First-principles data

crystal  space group  system  theory  remark  result
GaPSe4  P-42c  S substitutional on Se (SSe), 1/32 substitution  r²SCAN+D3(BJ)  -  substitution energy -0.32 eV
Rb2NiS2  -  (010) slab, about 11 Å thick, orientation given in the ordered crystal's axes, with oxygen in place of the outermost sulfur  GGA-PBEsol  -  IP 2.35 eV
Ni6Cu5Al  Immm  -  r²SCAN  doubtful: it includes the strain energy of another functional's geometry  enthalpy of formation -0.08 eV atom⁻¹
YFBr2  Immm  isolated sheet, 1 layer thick  rVV10  -  computed minimum direct band gap 3.828 eV
USb  Fm-3m  (001) surface, 9.1 Å film  GGA-PBEsol  -  average nearest-neighbour interatomic distance 2.984 Å; film thickness (nucleus to nucleus) 6.422 Å; minimum nearest-neighbour distance 2.912 Å
ordered LaNiAs0.5P0.5  P-6m2  -  r²SCAN  -  electronic density of states near the Fermi level (within about 0.2 eV) 0.402 states/eV per atom
scandium sesquitelluride (Sc2Te3)  C2/m  (010) surface plane, t_film = 18.2 Å  r²SCAN+SOC  doubtful: it includes the strain energy of another functional's geometry  surface energy 0.36 J/m^2
K2NiF6  Fm-3m  neutral F vacancy, 36-atom cell  mTASK  -  net spin magnetic moment per cell 1 μ_B; maximum local spin moment 0.902 μ_B
ordered TiNiGe0.5Si0.5  Pmc21  -  HSE06  -  electronic density of states near the Fermi level (within about 0.4 eV) 0.237 states/eV per atom
Ta4SnC2As  P-6m2  (11-20) surface plane, t_film = 8.1 Å  HISS  -  computed band gap 0.00 eV
BaCa2Sn  Cmcm  (001) surface, 13.5 Å film  GGA-PBEsol  -  surface energy 0.62 J/m^2
TlCoBiCl6  P312  (11-20) surface plane, t_film = 13.4 Å  HSE06  -  surface energy 0.09 J/m^2
Mg2AgGaS4  I-42m  (100) surface plane, t_film = 14.2 Å  LAK  -  IP 6.60 eV
TaRh3  R-3m  (0001) surface plane, t_film = 11.0 Å  HSE06  -  work function φ 4.66 eV
Fe7Co2  P-3m1  (10-10) surface, 3.4 Å film  HSE06  doubtful  work function φ 3.94 eV
Ba5Ag  P4/mmm  -  r²SCAN+SOC  -  electronic density of states near the Fermi level (within about 0.4 eV) 1.349 states/eV per atom